DFT results

With rVV10, we obtain for vanadium pentafluoride (VF5) (P4/n) (remark: doubtful: two programs disagree under rVV10) a lowest optical phonon at the zone centre (negative if imaginary) of 52.28 cm⁻¹.
Calculations on CdLa2SiO6 (R-3) with PBEsol yield a lowest optical phonon at the zone centre (negative if imaginary) of 91.59 cm⁻¹, a mean electronic relative permittivity of 4.929, a long-wavelength refractive index (mean over directions) of 2.220 and a birefringence (extraordinary less ordinary index) of -0.082.